Calculated properties

r²SCAN run on Al5InAs3Sb3 in P3m1, -1.5% (11-20) biaxial strain, out-of-plane dimension fixed (remark: without LO-TO splitting) finished: top optical phonon = 386 cm⁻¹
r²SCAN run on HgBa2Te2F2 in P-4m2 finished: mean electron mass = 0.28 electron masses
SCAN run on Nb2W in I4/mmm finished: calculated band gap = 0.0 eV
PET-OMat-S (machine-learned potential) run on CaCoPtO6 in P312 finished: elastic constant C44 = 42.99 GPa, Poisson's ratio (Hill average) = 0.314, longitudinal speed of sound in a polycrystal = 5.150 km/s, transverse speed of sound in a polycrystal = 2.684 km/s, elastic Debye temperature = 385.7 K
PET-OMAD-S (machine-learned potential) run on Ag2In2AuSb in R-3m finished: shear modulus (Hill average) = 8.23 GPa, Young's modulus (Hill average) = 23.72 GPa, elastic constant C11 = 77.21 GPa, elastic constant C12 = 58.28 GPa, elastic constant C13 = 63.51 GPa, elastic constant C33 = 84.84 GPa
HSE run on D1a Ni4Mo, (001)-plane biaxial strain: -3% finished: lowest optical phonon at the zone centre (negative if imaginary) = 188.6 cm⁻¹
r²SCAN run on AlCoSi in P2_1/m, under 3 GPa (remark: without LO-TO splitting) finished: top optical phonon = 473 cm⁻¹
r2SCAN+D3(BJ) run on Au2PtBa3As3 in R32 finished: energy of formation = -1.1 eV per atom
r²SCAN run on VNb2HfC4 in I4/mmm finished: density of states within about 0.2 eV of the Fermi level = 0.376 states/eV per atom
PET-MAD-S 1.6+D3(BJ) (machine-learned potential) run on Zn2GeSeS3 in Cm finished: energy of formation = -0.8 eV per atom
r2SCAN+D3(BJ)-ATM run on RhAgRb2H6 in P-3m1, (0001)-plane biaxial strain: -4.5% finished: energy relative to the unstrained cell = 11.25 meV/atom, mean in-plane stress, positive in tension = -2.790 GPa
GGA-PBEsol run on FeMn2Si in F-43m (remark: not the ground state; doubtful) finished: volume = 11 Å³ per atom
HSE run on calcium hafnium oxide (CaHfO3) in R-3c finished: density = 6.902 g/cm³, mean distance to the nearest neighbour = 2.116 Å, lattice constant a = 5.656 Å, lattice constant c = 13.89 Å, shortest distance from Hf to another atom = 2.066 Å
PET-OMat-S (machine-learned potential) run on Cu2Ge4SbAs5 in Cm finished: shear modulus (Hill average) = 24.55 GPa, Young's modulus (Hill average) = 64.41 GPa, highest zone-centre vibration of the computed cell = 249.8 cm⁻¹, energy of mixing from CuGe2As3 and CuGe2Sb3 in the Imm2 structure = 10.37 meV/atom, Poisson's ratio (Hill average) = 0.312, longitudinal speed of sound in a polycrystal = 4.119 km/s
HSE run on TiCu3LiS4 in P-43m finished: energy of formation = -1.0 eV per atom
HSE run on GaIn2Ag3Te6 in C2 finished: volume = 33 Å³ per atom
GGA-PBEsol run on AlInN2 in P3m1, uniaxial strain ε = +0.8% along [1-100] finished: volume = 13 Å³ per atom
RS-DDH run on CdPbSrO2ICl in Cm finished: calculated band gap = 4.3 eV
HSE run on RuHf3CN3 in Pm-3m finished: calculated band gap = 0.0 eV
r2SCAN+SOC run on Au2YMg in P6_3/mmc finished: volume = 21 Å³ per atom
HSE run on Fe2LiSi in Fm-3m finished: density of states within about 0.2 eV of the Fermi level = 0.317 states/eV per atom, spin polarisation near the Fermi level = -48.06 %, largest spin moment on one atom = 3.276 μB
HSE run on Mg2LaAs2 in P-3m1 finished: energy of formation = -1.1 eV per atom
r2SCAN+D3(BJ) run on FrAu2CuTe2 in C2/m (remark: doubtful: it includes the strain energy of another functional's geometry) finished: energy of formation = -0.4 eV per atom
HSE12s run on Pt5Hf in Cmmm finished: lowest optical phonon at the zone centre (negative if imaginary) = 94.48 cm⁻¹